Simulation summary

When ordered Zr0.75Ti0.25Bi in P3m1 is calculated with HSE06, the energy of formation is -0.32 eV/atom.

When intermetallic Fe5Pb in P4/mmm is calculated with PET-OMat-S (machine-learned potential), the energy of formation is 0.29 eV/atom.

When semseyite (Pb9Sb8S21) is calculated with PBEsol, the energy of formation is -0.47 eV/atom.

When In2Al3As3P2 in Imm2 is calculated with PET-MAD-S 1.6 (machine-learned potential), the energy of formation is -0.53 eV/atom.

We ran LDA on Al2NP in Cm and found that its energy of formation is -1.04 eV/atom.

We ran SevenNet-l3i5 (machine-learned potential) on Ir2P3N in P21 (remark: doubtful: it relaxed to a cell whose proportions differ from the given one's by over 8%) and found that its energy of formation is -0.33 eV/atom.

When C18H14O2Te2 in P-1 is calculated with rVV10, the energy of formation is -0.04 eV/atom.

We ran RPA@r2SCAN on the rubidium thallium bromide Rb2TlBr3 in Immm (remark: doubtful: it includes the strain energy of another functional's geometry) and found that its energy of formation is -1.74 eV/atom.

We ran r2SCAN+rVV10 on Si4H8N2S2 in C2/c and found that its energy of formation is -0.22 eV/atom.

When TaMo3Pt2Co2 in Fmm2 is calculated with HSE06, the energy of formation is -0.05 eV/atom.

When NiAuCu3In in P-6m2 is calculated with PET-OMat-S (machine-learned potential), the energy of formation is 0.03 eV/atom.

When intermetallic Co6In5Al in Cmmm is calculated with r²SCAN, the energy of formation is 0.10 eV/atom.